Computed values

1. InGaZnO4 (P2/m), Mg on Zn's site next to interstitial O, Ga and Zn ordered in rows, charge +1, spin 1/2, about Cs symmetry, nucleus: Mg with 6 O at 1.97 to 2.13 Å, part of the defect, 2.12 Å from the atom with the most spin: r²SCAN on HSE06 geometries (remark: the isotropic part lacks core polarization) isotropic hyperfine constant a(²⁵Mg) 2.32 MHz, magnesium-25 anisotropic HFCC b defined by A∥ = a_iso + 2b -0.22 MHz
2. t-phase HfO2 (P42/nmc) with 6.25% Eu (cation-site basis) and 1.56% compensating O vacancies (O-site basis), stress-free, one quasi-random Hf30Eu2O63 cell: r²SCAN (remark: not checked against measurements; the tetragonal cell is distorted, and is tetragonal only on average; the cell is held, and may deform if free) tr(ε_∞)/3 4.67
3. a-Si3N4 with 4.3 NH2/nm² and 4.3 NH/nm², reaction N-H* + Ru(C6H6)(chd) → N-Ru(C6H6)(chd·H)* (Ru(C6H6)(chd) = (benzene)(1,3-cyclohexadiene)ruthenium) at a full inhibitor layer of acetylacetone (enol) (bound by Hacac + NH2* → C5H7O2* + NH3; 3.4 per nm²), less one molecule per cell,, 1.16 nm² cell, gas at 10 Pa: transition-state theory on rev-vdW-DF2//r²SCAN+rVV10 (remark: not checked against measurements; a spectator ligand has slipped on or left its metal; an unconfirmed saddle; its edge-sharing tetrahedra may be unusually reactive; one patch of a glass that a learned potential made; the slab has a lower form; with estimated vibrations) log10 of the rate constant from the adsorbed state in s⁻¹ at 250 °C -10.8
4. amorphous phase of In-Ga-Zn-O with 2:1:2 cation stoichiometry, hydroxyl's O at interstitial H (charge -1; with two electrons trapped on metals): LAK ΔSCF on r²SCAN geometries (remark: a learned potential made the glass; most sites may ionize in a larger cell; some sites aren't minima in HSE06; most sites include a lasting rearrangement of the glass; most sites are probably less stable than at charge +1) 1σ spread of the O 1s core-level binding-energy shift over 16 sites 0.48 eV
5. Si2ON2 (Cmc21), In on Si's site: HSE (remark: a lower state may be missing; the host's gap may be too narrow; not checked against measurements) E(1+/0) - E_VBM 0.18 eV, E_CBM - E(1+/0) 6.41 eV, E(0/1-) - E_VBM 0.82 eV, E_CBM - E(0/1-) 5.78 eV, E(1-/3-) - E_VBM 5.74 eV, E_CBM - E(1-/3-) 0.86 eV
6. Ti_3 cluster on graphene, lowest heaped or upright form: r²SCAN+rVV10 d_min(Ti-Ti) in the cluster 2.44 Å, d_min to surface C 2.30 Å, net Bader charge of the cluster 1.50 e, net spin magnetization of the cluster by Hirshfeld partitioning 4.6 μB, adhesion energy relative to the free cluster frozen in its supported geometry (positive = bound) 3.44 eV
7. diamond-cubic Ge (Fd-3m), interstitial F next to interstitial O, at the measured lattice, charge +1: r²SCAN (remark: such values missed their lab check; one k-point can split like atoms by about 0.3 eV) initial-state Ge 2p BE shift vs. the perfect crystal (avg. of 3 atoms, 4.1 Å from defect center) 0.28 eV, germanium 2p initial-state chemical shift in binding energy, referenced to the perfect lattice and averaged over the 2 atoms in the lower-valued of 2 distinct sets lying 4.2 Å from the centre of the defect 0.05 eV, Ge 2p BE shift vs. defect-free bulk in the initial-state approximation (single atom 4.2 Å from the defect centre, higher-valued of 2 environments at this distance) 0.27 eV, initial-state Ge 2p BE shift vs. the perfect crystal (avg. of 2 atoms, 4.4 Å from defect center) 0.24 eV
8. gas-phase abstraction Hf(N(CH3)2)4 + H → Hf(CH3NCH2)(N(CH3)2)3 + H2: ωB97X-D3(BJ) net atomic charge of Hf in the first product by Hirshfeld partitioning 0.71 e, d(H–H) of the new bond in the second product 0.76 Å, MBO of the newly formed H–H bond in the second product 1.00
9. amorphous HfO2 with 6.7 OH/nm², reaction O-H* + Ru(EtCp)2 → O-Ru(EtCp)* + EtCpH (Ru(EtCp)2 = bis(ethylcyclopentadienyl)ruthenium) at a full inhibitor layer of ethanol (bound by EtOH + OH* → C2H5O* + H2O; 5.9 per nm²), less one molecule per cell,, 1.19 nm² cell, gas at 10 Pa: transition-state theory on r²SCAN+rVV10 (remark: not checked against measurements; an unconfirmed saddle; one patch of a glass that a learned potential made; with estimated vibrations) Arrhenius E_a of the reaction from the adsorbed state at 250 °C 2.68 eV, lg(A/s⁻¹) for the forward reaction of the adsorbed reactant, T = 250 °C 12.5, log10 of the rate constant from the adsorbed state in s⁻¹ at 250 °C -13.4, log10(k_rev/s⁻¹) at 250 °C 13.0, log10 of the probability of reaction per gas-surface collision at 250 °C -25.1
10. perovskite-type BaSnO3, (111) film at -2% biaxial strain, space group C2/c, pseudocubic axes a ≤ b ≤ c, single domain at 0 K and fixed strain: DFT-LDA (remark: not checked against measurements; its symmetry isn't settled) large-signal ε_r (E ⊥ film plane, ±1 MV/cm) 19.5, induced out-of-plane polarisation at a field of 1 MV/cm 1.64 μC cm⁻², volumetric energy storage density (ESD) at 1 MV/cm applied across the film thickness 0.82 J/cm³
11. isolated Cu adatom at an Mg-alloyed close-packed step edge on Cu(100) (Mg in alternate edge sites): transition-state theory on RPBE with r²SCAN+rVV10's prefactor (remark: the same calculation in r2SCAN+rVV10 missed its lab check on barriers; the adatom is metastable, as it's lower once it enters or rearranges the surface; the added element's arrangement is assumed; the prefactor is assumed, and may be tenfold off) exchange-mediated step-descent rate per path, 25 °C 8.9e+07 s⁻¹, exchange-mediated step-descent rate per path, 100 °C 7.5e+08 s⁻¹, exchange-mediated step-descent rate per path, 250 °C 8.5e+09 s⁻¹, exchange-mediated step-descent rate per path, 400 °C 3.3e+10 s⁻¹
12. gaseous Hf(MeCp), name: (methylcyclopentadienyl)hafnium: r²SCAN-D4//ωB97X-D3(BJ) (remark: not checked against measurements) ionisation energy (vertical) 5.84 eV, vertical electron affinity (VEA) 0.40 eV
13. C penetration into CoSi(100) (Co/Si termination), 1.3 C atoms/nm², from its most stable site on the surface to that up to 2.15 Å deep: BEEF-vdW + harmonic transition-state theory on rescaled rev-vdW-DF2 geometries and vibrations (remark: not checked against measurements) log10 of the rate coefficient in 1/s at 200 °C 5.3, log10 of the rate coefficient in 1/s at 300 °C 6.6, log10 of the rate coefficient in 1/s at 400 °C 7.6
14. α-cristobalite SiO2(101) surface with a single-silanol density of 4.9 nm⁻², reaction O-Zr(C5H5)(NMe2)2* + O3 → O-Zr(NMe2)2(C5H5O3)* (oxidant's insertion; following O-H* + ZrCp(NMe2)3 → O-Zr(C5H5)(NMe2)2* + HNMe2; the grafted Zr is bonded to one O of the surface), 1.63 nm² cell: rev-vdW-DF2//r²SCAN+rVV10 (remark: not checked against measurements) product energy referenced to the separated reactants -0.68 eV
15. appearance of F⁺ from gaseous AlFBr2 under electron impact (co-products: AlBr2 + 2 e⁻): PBE0-D3(BJ)//ωB97X-D3(BJ) (remark: not checked against measurements) 0 K thermochemical threshold energy 23.68 eV
16. isolated Sb adatom on an unsupported InSe monolayer: HSE (remark: such sites, shapes and spins missed their lab check) z(Sb) − z(outer atomic plane), charge state q = +1 2.31 Å, Bader charge of the Sb atom in charge state +1 0.49 e, total magnetic moment (spin only) in charge state 0 3 μB, total magnetic moment (spin only) in charge state -1 0.0 μB, d_NN(Sb–Se), q = -1 2.53 Å, Bader charge of the Sb atom in charge state -1 0.14 e